Calculated properties

Task: estimate the DFT-LDA result for the (001) surface of monoclinic CaTl2Br4 [C2/m, monoclinic] (film thickness 15.8 Å).
Answer: ionization potential 6.27 eV

Task: estimate the HLE17 result for the (110) surface of BiAlTe3 [P21/m] (11.1 Å film).
Answer: ionization potential 6.64 eV

Task: estimate the r²SCAN result for the (001) surface of orthorhombic tin sesquiselenide [Pnma, orthorhombic] (film thickness 7.1 Å).
Answer: ionization potential 5.69 eV

Task: estimate the mTASK result for the (010) surface of orthorhombic RbHg2InTe4 [I222, orthorhombic] (film thickness 13.2 Å).
Answer: ionization potential 5.76 eV

Task: estimate the GGA-PBEsol result for the (010) surface of monoclinic Cu2SiSe3 [Cc, monoclinic] (film thickness 11.6 Å).
Answer: ionization potential 5.12 eV

Task: estimate the HSE result for the (001) surface of cubic RhAsS [P213, cubic] (film thickness 5.8 Å).
Answer: ionization potential 5.39 eV

Q: What does HSE give for the (101) surface of tetragonal zinc orthosilicate [I-42m, tetragonal] (film thickness 12.1 Å)?
A: The ionization potential is 8.21 eV.

Q: What does HSE give for the (110) surface of tetragonal GeSiC [I41md, tetragonal] (film thickness 7.1 Å)?
A: The ionization potential is 5.54 eV.